Calculated properties

At the DFT (PBEsol) level, AgAlGeSe4 (#82) shows a C13 of 31.19 GPa, a C33 of 53.61 GPa, a C44 of 28.29 GPa, a ν (Hill average) of 0.273, a polycrystalline longitudinal elastic wave velocity v_l of 3.504 km s⁻¹ and a speed of sound (shear waves, polycrystal) of 1.958 km s⁻¹. At the r2SCAN meta-GGA level, B2SbAs (P-4m2) shows a C13 of 62.88 GPa, a C33 of 238.5 GPa, a C44 of 125.0 GPa, a ν (Hill average) of 0.154, an empirically estimated Vickers hardness of 16.30 GPa and a polycrystalline longitudinal elastic wave velocity v_l of 6.803 km s⁻¹. According to rVV10, TaS2 (tantalum disulfide) (#160) (at a pressure of 6 GPa) has a C13 of 35.28 GPa, a C33 of 129.5 GPa, a C44 of 25.27 GPa and a ν (Hill average) of 0.286. At the HSE06 hybrid DFT level, TiWAl10 intermetallic (#149) shows a C13 of 59.78 GPa, a C33 of 237.7 GPa, a C44 of 87.50 GPa, a largest atomic spin magnetic moment of 0.914 Bohr magnetons, a ν (Hill average) of 0.231 and a polycrystalline longitudinal elastic wave velocity v_l of 6.992 km s⁻¹. At the DFT (PBEsol) level, the cadmium mercury zinc sulfide CdHg3Zn4S8 (#156) shows a C13 of 48.00 GPa, a C33 of 124.5 GPa, a C44 of 19.93 GPa, a ν (Hill average) of 0.348, a polycrystalline longitudinal elastic wave velocity v_l of 4.092 km s⁻¹ and a speed of sound (shear waves, polycrystal) of 1.973 km s⁻¹. At the r2SCAN meta-GGA level, HfIr2Cu intermetallic (#123) shows a C13 of 203.0 GPa, a C33 of 346.2 GPa, a C44 of 131.7 GPa, a ν (Hill average) of 0.306, a polycrystalline longitudinal elastic wave velocity v_l of 4.750 km s⁻¹ and a speed of sound (shear waves, polycrystal) of 2.512 km s⁻¹. At the DFT (PBEsol) level, UO3 (P6/mmm) shows a C13 of 38.16 GPa, a C33 of 562.0 GPa, a C44 of 34.50 GPa, a median optical transition energy E_med of 3.146 eV and a ν (Hill average) of 0.415. At the HSE06 hybrid DFT level, CaZn2Ga intermetallic (#166) (constrained to the CaCu2Ga lattice) shows a C13 of 41.27 GPa, a C33 of 63.99 GPa, a C44 of 26.14 GPa, a ν (Hill average) of 0.310, a polycrystalline longitudinal elastic wave velocity v_l of 4.384 km s⁻¹ and a speed of sound (shear waves, polycrystal) of 2.299 km s⁻¹. At the DFT (PBEsol) level, LaHfP2 (R-3m) shows a C13 of 86.48 GPa, a C33 of 182.8 GPa, a C44 of 96.16 GPa, a ν (Hill average) of 0.256, a polycrystalline longitudinal elastic wave velocity v_l of 5.196 km s⁻¹ and a speed of sound (shear waves, polycrystal) of 2.974 km s⁻¹. At the r2SCAN meta-GGA level, PrAgAl3 intermetallic (#107) shows a C13 of 58.35 GPa, a C33 of 115.6 GPa, a C44 of 53.16 GPa, a largest atomic spin magnetic moment of 2.185 Bohr magnetons, a ν (Hill average) of 0.252 and a polycrystalline longitudinal elastic wave velocity v_l of 5.068 km s⁻¹. According to r2SCAN meta-GGA, AsCsI6Li2 (#148) has a C13 of 4.32 GPa, a C33 of 14.37 GPa, a C44 of 3.31 GPa, a ν (Hill average) of 0.270, a polycrystalline longitudinal elastic wave velocity v_l of 2.165 km s⁻¹ and a speed of sound (shear waves, polycrystal) of 1.216 km s⁻¹. According to r2SCAN meta-GGA, KSnS2 (R-3m) has a C13 of 30.42 GPa, a C33 of 72.63 GPa, a C44 of 26.24 GPa, a ν (Hill average) of 0.324, a polycrystalline longitudinal elastic wave velocity v_l of 4.129 km s⁻¹ and a speed of sound (shear waves, polycrystal) of 2.108 km s⁻¹. According to DFT (PBEsol), ScCu2Zn intermetallic (#123) has a C13 of 99.36 GPa, a C33 of 150.5 GPa, a C44 of 61.61 GPa, a ν (Hill average) of 0.336, a polycrystalline longitudinal elastic wave velocity v_l of 4.935 km s⁻¹ and a speed of sound (shear waves, polycrystal) of 2.454 km s⁻¹. According to DFT (PBEsol), Ni3Pt4Cu intermetallic (#123) has a C13 of 201.5 GPa, a C33 of 296.4 GPa, a C44 of 127.2 GPa, a largest atomic spin magnetic moment of 0.722 Bohr magnetons, a ν (Hill average) of 0.327 and a polycrystalline longitudinal elastic wave velocity v_l of 4.779 km s⁻¹. At the N12 level, GeN4Sc2Zn (#121) shows a C13 of 131.6 GPa, a C33 of 207.8 GPa, a C44 of 67.44 GPa, a ν (Hill average) of 0.344, a polycrystalline longitudinal elastic wave velocity v_l of 7.007 km s⁻¹ and a speed of sound (shear waves, polycrystal) of 3.414 km s⁻¹. According to HISS, O6SiSnZn2 (#146) has a C13 of 155.3 GPa, a C33 of 361.1 GPa, a C44 of 112.5 GPa, a ν (Hill average) of 0.293, a polycrystalline longitudinal elastic wave velocity v_l of 8.016 km s⁻¹ and a speed of sound (shear waves, polycrystal) of 4.335 km s⁻¹. According to r2SCAN meta-GGA, CrMnCo4Al2 (P4/mmm) has a C13 of 159.1 GPa, a C33 of 291.6 GPa, a C44 of 166.2 GPa, a largest atomic spin magnetic moment of 3.057 Bohr magnetons, an orbital part of the moment on the most strongly magnetic element of 0.013 Bohr magnetons and a ν (Hill average) of 0.267. According to DFT (PBEsol), HfCdGa2 intermetallic (#123) has a C13 of 72.05 GPa, a C33 of 189.1 GPa, a C44 of 48.69 GPa, a ν (Hill average) of 0.292, a polycrystalline longitudinal elastic wave velocity v_l of 4.197 km s⁻¹ and a speed of sound (shear waves, polycrystal) of 2.274 km s⁻¹. At the DFT (PBEsol) level, the scandium chromium boride ScCr2B6 (#191) shows a C13 of 114.8 GPa, a C33 of 419.6 GPa, a C44 of 205.8 GPa, a largest atomic spin magnetic moment of 1.437 Bohr magnetons, a ν (Hill average) of 0.174 and a polycrystalline longitudinal elastic wave velocity v_l of 10.43 km s⁻¹. At the DFT (PBEsol) level, BaLaPSe (#160) shows a C13 of 39.27 GPa, a C33 of 88.63 GPa, a C44 of 40.69 GPa, a ν (Hill average) of 0.259, a polycrystalline longitudinal elastic wave velocity v_l of 4.329 km s⁻¹ and a speed of sound (shear waves, polycrystal) of 2.470 km s⁻¹. At the DFT (PBEsol) level, CdHfN2 (P3m1) shows a C13 of 103.5 GPa, a C33 of 347.5 GPa, a C44 of 26.10 GPa, a ν (Hill average) of 0.346, a polycrystalline longitudinal elastic wave velocity v_l of 5.208 km s⁻¹ and a speed of sound (shear waves, polycrystal) of 2.529 km s⁻¹. According to DFT (PBEsol), Ca2O2Se2Zr (#139) has a C13 of 30.06 GPa, a C33 of 105.4 GPa, a C44 of 37.74 GPa, a ν (Hill average) of 0.233, a polycrystalline longitudinal elastic wave velocity v_l of 5.856 km s⁻¹ and a speed of sound (shear waves, polycrystal) of 3.457 km s⁻¹. According to HSE06 hybrid DFT, OScSi (#166) has a C13 of 73.74 GPa, a C33 of 195.5 GPa, a C44 of 86.30 GPa, a ν (Hill average) of 0.252, a polycrystalline longitudinal elastic wave velocity v_l of 8.120 km s⁻¹ and a speed of sound (shear waves, polycrystal) of 4.678 km s⁻¹. According to DFT (PBEsol), SrRh2O6 (P-31m) has a C13 of 58.21 GPa, a C33 of 86.48 GPa, a C44 of 36.05 GPa, a largest atomic spin magnetic moment of 0.177 Bohr magnetons, a ν (Hill average) of 0.328 and a polycrystalline longitudinal elastic wave velocity v_l of 5.211 km s⁻¹.